Task: estimate the r2SCAN on r2SCAN+rVV10 geometries result for a surface Hf atom (bonded to 6 O, and to N of the adsorbate; 3.3 Å below the adsorbate-free surface's top heavy atom) beside intact adsorbed N2O on OH-terminated amorphous HfO₂ (6.7 OH nm⁻²) (at a coverage of 0.84/nm²) (remark: one small patch, and a learned potential made the glass).
Answer: Q_Bader of Hf (ground state) 2.61 e and Bader charge on core-ionised Hf, counting the hole's positive charge 2.75 e

Q: What does r²SCAN give for a Hf atom (bonded to 6 O at 2.00 to 2.29 Å; 2.5 Å into the monoclinic HfO2(001) from the electrode's outer plane) in a stack of HfO₂ (monoclinic, (001) orientation) between TiN(111) electrode layers (remark: one small model of the interface)?
A: The topological (Bader) charge of Hf in the ground state is 2.35 e and the increase in electron population on the core-hole atom from states within about 1 eV of the Fermi energy is 0.26.

Task: estimate the r2SCAN on r2SCAN+rVV10 geometries result for a Hf atom (in C6H21HfN3O4Ta; bonded to 3 N and O) of the adsorbed product of the step Ta-O-H* + Hf(NMe2)4 → Ta-O-Hf(NMe2)3* + HNMe2 (earlier: TaCl5 binds at O-H and loses Cl as HCl, then H2O replaces the grafted group's Cl with OH, releasing HCl (four times)) on α-cristobalite SiO₂(101) surface with 4.9 single silanol groups per nm² (at a coverage of 0.61/nm²) (remark: the product may have lower forms).
Answer: Q_Bader of Hf (ground state) 2.35 e, Bader charge on core-ionised Hf, counting the hole's positive charge 2.37 e and gain in QTAIM electron population of the adsorbate due to the core hole (exaggerates the charge transfer) 0.09

Task: estimate the r²SCAN result for a Hf atom (bonded to 7 O at 2.01 to 2.24 Å; 3.2 Å into the monoclinic HfO2(010) from the electrode's outer plane) in a stack of monoclinic HfO₂(010) sandwiched between Mo(110) electrodes with 5.6 additional O atoms/nm² (remark: one small model of the interface).
Answer: topological (Bader) charge of Hf in the ground state 2.70 e and increase in electron population on the core-hole atom from states within about 1 eV of the Fermi energy 0.30